Calculated properties

## Ga8Cu7LiO16 [P1]
DFT-HSE06 results
theoretical band gap: 1.38 eV

## Ni3Co2 [I4/mmm]
DFT-r2SCAN results
theoretical band gap: 0.00 eV

## Sn4TeS3 [Pmn21]
DFT-HSE06 results
theoretical band gap: 0.78 eV

## scheelite-type HfGeO4
DD-RSH-CAM with spin-orbit coupling results
theoretical band gap: 7.44 eV

## RuTi15N8 [Imm2]
DFT-r2SCAN results
theoretical band gap: 0.00 eV

## Rb3TaO8 [I-42m]
DD-r²SCANH with spin-orbit coupling results
theoretical band gap: 7.91 eV

## VTi4Si3 [P-31m]
DFT-r2SCAN results
theoretical band gap: 0.00 eV

## Ca8Y7Bi8GaSe32 [Cm]
HSEsol results
theoretical band gap: 1.56 eV

## ScSi2 [Cmcm]
DFT-r2SCAN results
theoretical band gap: 0.00 eV

## TiAlLiO4 [Imma]
DFT-r2SCAN results
theoretical band gap: 3.10 eV

## Ca2O2F2 [P-3m1]
DFT-HSE06 results
theoretical band gap: 5.55 eV

## Al2InN3 [Cmc21]
G0W0 with spin-orbit coupling results
theoretical band gap: 3.91 eV